Simulation summary

Y2(SO4)3 (R-3c), (10-14) surface, ending in YO2 over O
functional: DFT-r2SCAN
γ<sub>surf</sub>: 0.61 J m⁻²

CaZnO2 (Pnma), (101) surface, ending in Zn over O
functional: DFT-r2SCAN
γ<sub>surf</sub>: 1.05 J m⁻²

rhombohedral Sc<sub>2</sub>AsSe (R-3m, rhombohedral), (10-11) slab, terminated by half a plane of Se over Sc
functional: DFT-r2SCAN
γ<sub>surf</sub>: 1.07 J m⁻²

triclinic MnNbF<sub>6</sub> (P-1, triclinic), (101) slab, terminated by F over 2 F
functional: r²SCAN+U
γ<sub>surf</sub>: 0.25 J m⁻²

Li2U3O7(PO4)2 (I41/amd), (103) surface, ending in O over Li, UO3 (out of U2O5), O, P, O, UO2 (out of U2O5), O, OP and UO4
functional: DFT-r2SCAN
γ<sub>surf</sub>: 0.64 J m⁻²

MAB phase Mn<sub>2</sub>AlB<sub>2</sub>, (010) slab, terminated by half a plane of Al over Mn
functional: DFT-r2SCAN
γ<sub>surf</sub>: 1.98 J m⁻²

tetragonal Ni<sub>2</sub>B (I4/mcm, tetragonal), (101) slab, terminated by Ni over B
functional: DFT-r2SCAN
γ<sub>surf</sub>: 2.51 J m⁻²

orthorhombic DySI (Pmmn, orthorhombic), (001) slab, terminated by I over Dy
functional: r²SCAN+rVV10
γ<sub>surf</sub>: 0.10 J m⁻²

monoclinic BaPt<sub>2</sub>Si<sub>2</sub> (C2/c, monoclinic), (001) slab, terminated by Si over Pt
functional: DFT-r2SCAN
γ<sub>surf</sub>: 1.21 J m⁻²

orthorhombic HgIn<sub>4</sub>Te<sub>3</sub> (Pmn2<sub>1</sub>, orthorhombic), (100) slab, terminated by half a plane of Te over In
functional: r²SCAN+rVV10
γ<sub>surf</sub>: 0.37 J m⁻²

orthorhombic BaSnS<sub>3</sub> (Pnma, orthorhombic), (011) slab, terminated by S over Sn
functional: r²SCAN+rVV10
γ<sub>surf</sub>: 0.58 J m⁻²

tetragonal LaSbTe (P4/nmm, tetragonal), (100) slab, terminated by LaSbTe over LaSbTe
functional: r²SCAN+rVV10
γ<sub>surf</sub>: 0.91 J m⁻²

tetragonal Sr<sub>2</sub>ZnSi<sub>2</sub>O<sub>7</sub> (P-42<sub>1</sub>m, tetragonal), (100) slab, terminated by O over Sr
functional: DFT-r2SCAN
γ<sub>surf</sub>: 1.29 J m⁻²

L12 FePd<sub>3</sub> (Pm-3m, cubic), (111) slab, terminated by FePd<sub>3</sub> over FePd<sub>3</sub>
functional: DFT-r2SCAN
γ<sub>surf</sub>: 1.62 J m⁻²

orthorhombic LaNiSn<sub>2</sub> (Cmcm, orthorhombic), (131) slab, terminated by Ni over Sn
functional: DFT-r2SCAN
γ<sub>surf</sub>: 0.87 J m⁻²

hexagonal NiGe (P6<sub>3</sub>/mmc, hexagonal), (0001) slab, terminated by half a plane of Ge over Ni
functional: DFT-r2SCAN
γ<sub>surf</sub>: 2.02 J m⁻²

trigonal MgZn<sub>4</sub>O<sub>5</sub> (P3m1, trigonal), (11-20) slab, terminated by MgZn<sub>4</sub>O<sub>5</sub> over MgZn<sub>4</sub>O<sub>5</sub>
functional: DFT-r2SCAN
γ<sub>surf</sub>: 1.24 J m⁻²

orthorhombic SrAg (Pnma, orthorhombic), (001) slab, terminated by half a plane of SrAg over SrAg, SrAg, SrAg and SrAg
functional: DFT-r2SCAN
γ<sub>surf</sub>: 0.52 J m⁻²

orthorhombic La<sub>2</sub>SnS<sub>5</sub> (Pbam, orthorhombic), (010) slab, terminated by half a plane of SnS over S
functional: DFT-r2SCAN
γ<sub>surf</sub>: 0.71 J m⁻²

monoclinic Mo<sub>2</sub>Cr<sub>3</sub>C<sub>2</sub> (C2/m, monoclinic), (001) slab, terminated by half a plane of Cr over Mo
functional: DFT-r2SCAN
γ<sub>surf</sub>: 2.85 J m⁻²

monoclinic Zr<sub>5</sub>Te<sub>8</sub> (C2/m, monoclinic), (11-1) slab, terminated by 2 Te over Zr<sub>2</sub>Te<sub>2</sub>
functional: r²SCAN+rVV10
γ<sub>surf</sub>: 0.45 J m⁻²

trigonal SrAs<sub>2</sub>O<sub>6</sub> (P-31m, trigonal), (11-20) slab, terminated by 2 O over O
functional: DFT-r2SCAN
γ<sub>surf</sub>: 0.92 J m⁻²

tetragonal Nb<sub>2</sub>AuSn (I4/mmm, tetragonal), (112) slab, terminated by Nb<sub>2</sub>AuSn over Nb<sub>2</sub>AuSn
functional: DFT-r2SCAN
γ<sub>surf</sub>: 1.58 J m⁻²

orthorhombic CsLuCdTe<sub>3</sub> (Cmcm, orthorhombic), (011) slab, terminated by Cd over Te
functional: r²SCAN+rVV10
γ<sub>surf</sub>: 0.42 J m⁻²